First-principles data

When an O vacancy near the interface of SiO₂ on Si-strained Si₀.₇₅Ge₀.₂₅(001) (0.9 Å into the Si0.75Ge0.25 from interface 1, total charge 0, reaction: Si-Si + H2O → Si-OH + H-Si) is calculated with HISS + transition-state theory with a kT/h prefactor (remark: one path at one site in one model; the bonds that change differ from those named; the reactants have a lower arrangement; not checked against measurements), the log10 kf (kf in s⁻¹, ZPE-corrected) at 125 °C is 9.8 and the log10 kf (kf in s⁻¹, ZPE-corrected) at 400 °C is 11.3.